A sulfur-for-boron substitution (S(B)) in monoclinic Mg2B [C2/m] (1-in-18 replacement) was studied in LDA (remark: doubtful: it includes the strain energy of another functional's geometry), where its substitution energy equals 0.45 eV.
Within rMS-RPBEl, Lu substituting for Ti (11-fold site) in Ti2Sn [P63/mmc] (8.33% Lu) (remark: doubtful: the average over energy may be far from the value at the Fermi level itself, and can even change the other way) is found to have a density of states within about 0.4 eV of the Fermi level of 0.925 states/eV per atom.
Within B1WC, orthorhombic ZnCd3Se4 [Amm2] (remark: doubtful: the k-mesh, or the interpolation on it, may be too coarse) is found to have a reflectance at 589 nm of 20.79 %, a refractive index at 589 nm of 2.622 and an extinction coefficient at 589 nm of 0.349.
The (0 1 0) face of monoclinic Mg2Cd2S3Se [Cm] (film 10.3 angstroms in thickness) was studied in PBEsol, where its electron affinity equals 3.89 eV.
Within PBEsol+DMFT, the (10-10) face of hexagonal Ti5Ru [P6_3/mmc] (film 4.7 angstroms in thickness) is found to have a computed band gap of 0.00 eV.
Within optB88-vdW, rhombohedral KZrTe2 [R3m] is found to have a density of states within about 0.2 eV of the Fermi level of 0.613 states/eV per atom and a mean Fermi velocity of 3.651 10⁵ m/s.
A neutral vanadium-on-yttrium antisite in scheelite-type YVO4 (24-atom simulation cell) was studied in PBEsol, where its net spin moment of the cell equals 2 μB.
orthorhombic MgY3Pd2CuAl2 [Amm2] was studied in r²SCAN, where its lattice constant a equals 3.981 Å, its lattice constant b equals 12.46 Å and its lattice constant c equals 7.318 Å.
Within LDA, the (100) surface of TiRh5 [Cmmm] (5.7 Å film) is found to have a work function of 4.74 eV.
A scandium-for-titanium substitution (Sc(Ti)) in monoclinic TiAg4 [C2/m] (1-in-6 replacement) was studied in r2SCAN+SOC (remark: doubtful: it includes the strain energy of another functional's geometry), where its substitution energy equals -1.40 eV.
Neutral interstitial hydrogen (H(i)) in monoclinic In3Al2NP4 [Cm] (30-atom simulation cell) was studied in HSE06, where its computed widest gap near the Fermi level equals 0.574 eV, its computed gap between filled and empty levels equals 0.303 eV, its net spin moment of the cell equals 1 μB and its largest spin moment on one atom equals 0.093 μB.
Within r²SCAN, the (101) surface of Ca2MgCu4 [I4/mcm] (9.0 Å film) is found to have a surface energy of 0.93 J/m².
tetragonal NbRh2Al [P4/mmm] was studied in PET-OMat-S (machine-learned potential), where its bulk modulus equals 205 GPa.
NaCl-type CdSe was studied in HSE06, where its density of states within about 0.4 eV of the Fermi level equals 0.122 states/eV per atom.
The (1 1 0) face of cubic MgZrPd2 [Fm-3m] (film 4.6 angstroms in thickness) was studied in rVV10 (remark: doubtful: it includes the strain energy of another functional's geometry), where its surface energy equals 1.46 J/m².
Within rVV10, a neutral I-on-Tl antisite in MoTlOI4 [P1] (28-atom cell, from the pure elements) (remark: not the ground state) is found to have a formation energy of 1.39 eV.
Within r²SCAN, a (010) slab of SrAg2In5 (film thickness ~12 Å, plane indexed on the ordered lattice) is found to have a density of states within about 0.2 eV of the Fermi level of 0.365 states/eV per atom.
The (010) surface of Co5CuAl6 [Cmmm] (6.1 Å film) was studied in r²SCAN, where its magnetic moment equals 0.23 μB per atom.
Within r2SCAN+SOC, D022 TaAl3 [I4/mmm] is found to have a density of states within about 0.4 eV of the Fermi level of 0.158 states/eV per atom.
monoclinic Mn3Rh2Se8 [C2/m] was studied in TM (remark: not the ground state), where its largest spin moment on one atom equals 4.251 μB.
Within HSE06, a tantalum-for-tin substitution (Ta(Sn)) in stannite-type Cu2HgSnSe4 (1-in-4 replacement) is found to have a computed widest gap near the Fermi level of 0.550 eV and a computed gap between filled and empty levels of 0.000 eV. Measurements on undoped Cu2HgSnSe4 (stannite, I-42m) find a band gap of 0.17 eV (300 K, direct).
A neutral vacant fluorine site (Va(F)) in trigonal SrSnF6 [P312] (24-atom simulation cell) was studied in r²SCAN, where its net spin moment of the cell equals 1 μB.
Within N12, a neutral O vacancy (next to 1 Cd and 5 Mg) in Mg3Cd4ZnO8 [Pmm2] (32-atom cell) is found to have a computed gap between filled and empty levels of 0.161 eV.
A neutral platinum-on-gallium antisite (Pt(Ga)) (5-fold site) in tetragonal SrPtGa6 [P4/mmm] (relative to the pure elements, supercell of 32 atoms) was studied in HSE06 (remark: doubtful: it includes the strain energy of another functional's geometry), where its formation energy equals -1.42 eV.